The (001) surface plane of NbRhPt3 [Cmcm, orthorhombic] (7.7 Å film) was studied in optB86b-vdW, where its DOS near E_F (about ±0.2 eV) equals 0.842 states/eV per atom.